Calculated properties

| crystal | space group | system | theory | remark | result |
|---|---|---|---|---|---|
| gas-phase reaction SF2 → SF + F | - | - | a collision-limit estimate on CCSD(T)//PBE0-D3(BJ) | not checked against measurements | log10 of an upper bound on the high-pressure rate constant in s⁻¹ (200 °C) -23.9; log10 of an upper bound on the high-pressure rate constant in s⁻¹ (300 °C) -16.8; log10 of an upper bound on the high-pressure rate constant in s⁻¹ (400 °C) -11.8 |
| reaction HF + Si(OH)(NH$_2$)$_2$(OSiH$_3$) → SiF(OH)(NH$_2$)$_2$ + SiH$_3$(OH) in aqueous solution | - | undissociated molecules at 1 mol/L in pure water, no explicit solvent | ωB97M-V/C-PCM//B3LYP-D4 | checked against only a few measurements | Gibbs energy of reaction at 25 °C -33.5 kJ/mol |
| amorphous SiO2 with 4.1 OH per nm² | - | reaction O-H* + MoCl5 → O-MoCl4* + HCl at a full inhibitor layer of pivalic acid (bound by tBuCOOH + OH* → C5H9O2* + H2O; 2.8 per nm²), less one molecule per cell,, 1.45 nm² cell, gas at 10 Pa | transition-state theory on HSE06-D3(BJ)//r2SCAN+rVV10 | not checked against measurements; one patch of a glass that a learned potential made; the slab has a lower form; with estimated vibrations | Arrhenius activation energy of the reaction from the adsorbed state (400 °C) 1.13 eV; log10 of the rate constant of the reaction from the adsorbed state in s⁻¹ (400 °C) 4.7; log10 of the reverse rate constant in s⁻¹ (400 °C) 8.1; log10 of the reaction probability per collision (400 °C) -4.5 |
| tetragonal TaAl$_3$ | I4/mmm, tetragonal | cleavage on the (110) plane, D022 structure, cut between atomic planes 1.36 Å apart, with Al outermost on one side and Ta and Al on the other | DFT-r2SCAN | - | traction (at a rigid opening of 0.15 Å) 16.4 GPa; traction (at a rigid opening of 0.3 Å) 25.9 GPa; traction (at a rigid opening of 0.45 Å) 30.8 GPa; traction (at a rigid opening of 0.6 Å) 32.5 GPa; traction (at a rigid opening of 0.8 Å) 31.0 GPa; traction (at a rigid opening of 1.05 Å) 25.1 GPa |
| the 180° domain wall on (10-10) in wurtzite Al0.796La0.204N | - | the zigzag inversion boundary IDB*, one random arrangement of 216 sites | r2SCAN on r2SCAN+rVV10 geometries | not checked against measurements | wall energy 140 mJ/m²; mean barrier for the wall to move one step, held flat 479 mJ/m² |
| bare α-Al2O3(0001) | - | surface O atom (bonded to H and 3 Al; 0.1 Å below the adsorbate-free surface's top heavy atom) beside reacted HBr (split into Br (on Al) and H (on O)), coverage 0.73 per nm² | HSE06 ΔSCF on r2SCAN+rVV10 geometries | its lab check passed, but had no case like this; other products may be lower | core-level O 1s binding energy (from the vacuum level of the adsorbate-free surface, calibrated to one measured line) 537.86 eV; core-level O 1s binding-energy shift (relative to the substrate's own line) 2.62 eV |
| dissociative electron capture by gaseous Si(O)H$_2$ to give SiH$_2$ + O⁻ | - | - | PBE0-D3(BJ)//ωB97X-D3(BJ) | not checked against measurements | thermochemical threshold energy at 0 K 4.78 eV |
| substitutional defect Bi_Se in an unsupported 1T-PtSe$_2$ sheet one monolayer thick | - | - | dielectric-dependent range-separated hybrid r2SCAN | - | highest stable charge 1 e; lowest stable charge -1 e |